Cu14InZn [No. 123], neutral Cu vacancy (site 5 of 5), simulation box of 32 atoms; r²SCAN-L; electronic DOS in a window of about ±0.4 eV centered on the Fermi energy: 0.299 states/eV per atom